First-principles data

## PtNi3Ge2Si2 (Pm)
GGA-PBE results
mean atomic volume: 13.8 Å^3/atom

## InAlO3 (C2/m), +3% uniaxial strain along [001]
GGA-PBEsol results
mean atomic volume: 12.0 Å^3/atom